Task: estimate the hybrid DFT (HSE06) result for calcite-type gallium borate.
Answer: calculated smallest direct gap 6.24 eV, density ρ 4.98 g/cc and signed distance to the hull of all other phases (positive above) -8 meV per atom

Task: estimate the DFT (r2SCAN) result for DyCu₄Ag (space group F4̄3m, No. 216).
Answer: density ρ 9.87 g/cc, signed distance to the hull of all other phases (positive above) -43 meV per atom and DOS at EF 0.55 per eV per atom

Task: estimate the r²SCAN with independent particles and HSE06's gap result for Cu₂CdO₄ (space group I4₁/a, No. 88) (gap: HSE06, wavelength: 589, thickness: 500).
Answer: variation of the optical absorption onset with polarisation 0.00 eV, abs. coeff. (589 nm) 1.99 per μm, maximum theoretical power conversion efficiency (PCE) of a solar absorber layer 500 nm thick 20.1 % and IPA optical dielectric constant 7.77

Task: estimate the r²SCAN+rVV10 result for Rb2In7Bi (space group P-4m2).
Answer: density ρ 6.23 g/cc, signed distance to the hull of all other phases (positive above) 20 meV per atom, atomization energy per atom 2.51 eV/atom and DOS at EF 0.38 per eV per atom

Q: What does DFT (r2SCAN) give for the (101) surface of TiMnIr2 (space group P4/mmm)?
A: The surface energy per unit area is 2.62 J/m2.

Q: What does hybrid DFT (HSE06) give for Ag8InAl7O16 (space group P-3m1)?
A: The calculated energy gap including spin-orbit interaction is 2.64 eV, the density ρ is 6.42 g/cc and the signed distance to the hull of all other phases (positive above) is 35 meV per atom.

Q: What does DFT (r2SCAN) give for In3Se2S2 (space group R-3m)?
A: The density ρ is 4.78 g/cc, the signed distance to the hull of all other phases (positive above) is 98 meV per atom, the atomization energy per atom is 3.22 eV/atom and the DOS at EF is 0.46 per eV per atom.

Task: estimate the r²SCAN+rVV10 result for CrSe₂ (chromium diselenide) (space group P3̄m1, No. 164).
Answer: exfoliation energy per unit area 29.6 meV/Å^2 and exfoliation energy E_exf (dispersion term omitted) 11.9 meV/Å^2

Q: What does HSEsol give for AgPb₁₁Sn₄Te₁₆ (space group P1, No. 1)?
A: The volume per atom is 32.2 Å^3/atom.

Q: What does hybrid DFT (HSE06) give for Al₄GeO₈ (space group C2/m, No. 12)?
A: The calculated energy gap is 5.95 eV.

Task: estimate the DFT (r2SCAN) result for YNi9Zn2 (space group P4/mbm) (remark: the magnetic order is undecided).
Answer: largest site-resolved magnetic moment 0.63 μ_B, μ_0M_s 0.35 T, spin polarization ratio at the Fermi energy (absolute value) 58 % and magnetic energy difference ΔE = E_other − EFM (lowest-energy other order) 3 meV per magnetic atom

Task: estimate the DFT (r2SCAN) result for Ca₃In₂Ge₃O₁₂ (space group Ia3̄d, No. 230).
Answer: density ρ 5.04 g/cc, signed distance to the hull of all other phases (positive above) -52 meV per atom and atomization energy per atom 5.25 eV/atom

Q: What does DFT (r2SCAN) give for the neutral point defect V_Cu in Cu₂HgGeTe₂S₂ (space group Fmm2, No. 42) (in the copper-rich limit)?
A: The ΔEf is 0.27 eV.

Q: What does the study of a defect (r²SCAN, against HSE06's band edges) give for Na on Cd's site in CdZnSi2P4 (space group I-4)?
A: The defect formation enthalpy at mid-gap EF under the growth conditions most favourable to the defect is 1.16 eV.

Task: estimate the HSEsol result for ordered Mg₀.₄₃₇₅Hg₀.₀₆₂₅Cd₀.₅Te₀.₂₅Se₀.₇₅ (space group P1, No. 1).
Answer: magnetic moment 0.00 μB per atom

Task: estimate the HSE06+D3 result for HgCd3Se4 (space group P-43m).
Answer: ΔHf -0.58 eV/atom

Task: estimate the r²SCAN+U result for ordered Ca₄Mg₀.₅Zn₀.₅Fe₃Si₈O₂₄ (space group C2, No. 5) (remark: the magnetic order is undecided).
Answer: magnetic moment 0.10 μB per atom

Q: What does DFT (r2SCAN) give for the Sr₃Sn₂O₇(100) surface (space group Cmcm, No. 63) (remark: with the H2O split)?
A: The energy change upon H₂O adsorption on a metal or metalloid ion is -1.54 eV and the adsorption energy difference (CO minus H₂O) at a metal or metalloid cation site is 1.26 eV.

Q: What does r²SCAN+rVV10 give for KGd₂CuSe₄ (space group Cmcm, No. 63)?
A: The volume per atom is 25.7 Å^3/atom.

Task: estimate the r²SCAN+rVV10 result for MnNbSe₅ (space group P2₁/m, No. 11).
Answer: interlayer slip barrier per unit area 4.21 meV/Å^2 and energy barrier for interlayer sliding at the more resistant gap if two exist 4.21 meV/Å^2

Task: estimate the r²SCAN+rVV10 result for the neutral point defect V_Te in IrSbTe (space group P2₁3, No. 198).
Answer: change in net magnetic moment per vacancy 0.00 μ_B

Q: What does DFT (r2SCAN) give for Mg₂V₄O₉ (space group C2/c, No. 15)?
A: The density ρ is 4.44 g/cc, the signed distance to the hull of all other phases (positive above) is 24 meV per atom and the atomization energy per atom is 5.92 eV/atom.

Task: estimate the DFT (r2SCAN) result for Sc₄HfN₅ (space group C2/m, No. 12).
Answer: density ρ 6.24 g/cc, signed distance to the hull of all other phases (positive above) 2 meV per atom, atomization energy per atom 6.83 eV/atom and DOS at EF 0.14 per eV per atom

Task: estimate the DFT (r2SCAN) result for the Zn₃BeSe₄(210) surface (space group P4̄3m, No. 215).
Answer: surface energy per unit area 0.58 J/m2